PET-OMat-S (machine-learned potential) predicts that Al4SiGeS10 (P1) has a shear modulus (Hill average) of 17.39 GPa, a Young's modulus (Hill average) of 41.75 GPa, a Poisson's ratio (Hill average) of 0.201, a longitudinal speed of sound in a polycrystal of 4.590 km/s, a transverse speed of sound in a polycrystal of 2.809 km/s and an elastic Debye temperature of 316.1 K.